r2SCAN ΔSCF on r2SCAN+rVV10 geometries run on aminated m-HfO2(001) surface with bridging NH2 and bridging OH coverages of 3.8 and 3.8 nm⁻², respectively, surface Hf atom (bonded to 5 O and N, and to O of the adsorbate; 1.2 Å below the adsorbate-free surface's top heavy atom) beside reacted H2O (split into OH (on Hf) and H (on N)), θ = 0.95 nm⁻² (remark: its lab check passed, but had no case like this; the surface is metastable, as it has a lower form; other products may be lower; less sure for a transition metal in a compound) finished: core-level Hf 4f7/2 binding-energy shift (relative to the substrate's own line) = -0.03 eV, initial-state part of the Hf 4f7/2 shift (relative to the substrate's own line) = -0.23 eV, final-state (screening) part of the Hf 4f7/2 shift (relative to the substrate's own line) = 0.20 eV